Task: estimate the DFT-r2SCAN result for the (010) Ca2CdSb2 surface (space group Pnma) (4.6 Å film).
Answer: conduction band minimum below the vacuum level 3.22 eV

Q: What does DFT-PBEsol give for a (100) slab of HgS (mercury sulfide) (space group Pmmn) (8.4 Å film)?
A: The conduction band minimum below the vacuum level is 4.86 eV.

Task: estimate the r2SCAN+D3(BJ) result for the (010) Cu2GeO3 surface (space group Cc) (10.6 Å film).
Answer: conduction band minimum below the vacuum level 5.58 eV

Q: What does HISS give for a (11-20) slab of KHS (potassium hydrosulfide) (space group R3m) (12.3 Å film)?
A: The conduction band minimum below the vacuum level is 1.34 eV.

Task: estimate the DFT-HSE06 result for a (10-11) slab of KTaO3 (potassium tantalate) (space group R-3) (13.6 Å film).
Answer: conduction band minimum below the vacuum level 1.04 eV

Task: estimate the SCAN+rVV10 result for the (010) surface of IrAsTe (space group P21/c) (12.3 Å film).
Answer: conduction band minimum below the vacuum level 4.81 eV

Task: estimate the vdW-DF3-opt1 result for the (010) LaCuO3 surface (space group Pbcm) (19.0 Å film).
Answer: conduction band minimum below the vacuum level 4.35 eV

Task: estimate the HSE06+D3(BJ) result for a 2D sheet of PtSSe (space group P-3m1) (4 layers) (remark: doubtful: this k-mesh is coarse for a metal).
Answer: conduction band minimum below the vacuum level 4.00 eV

Task: estimate the DFT (LDA) result for the (001) scheelite-type barium molybdate surface (space group I4_1/a) (6.3 Å film).
Answer: conduction band minimum below the vacuum level 2.70 eV

Task: estimate the DFT-HSE06 result for the (100) Rb4OBr2 surface (space group I4/mmm) (5.4 Å film).
Answer: conduction band minimum below the vacuum level 1.19 eV

Task: estimate the vdW-DF-C09 result for the (001) surface of ZnVO3 (space group P-1) (10.0 Å film).
Answer: conduction band minimum below the vacuum level 4.21 eV

Q: What does DFT (LDA) give for a 2D sheet of 4H-lead iodide (1 layer)?
A: The conduction band minimum below the vacuum level is 4.21 eV.